First-principles data

Compound	Case	Method	Remark	¹⁷O NMR quadrupolar coupling parameter C_Q [MHz]
low-density amorphous InGaZnO4 (5.53 g/cm³)	O atom (bonded to 2 In and 1 Ga; 2.95 Å from the defect) at interstitial H (charge +1; as a hydroxyl; nearest metals Zn at 2.3 Å, Ga at 2.5 Å, In at 2.6 Å, Zn at 2.8 Å and In at 2.9 Å)	LAK on r²SCAN geometries	such values missed their lab check; a learned potential made the glass	4.32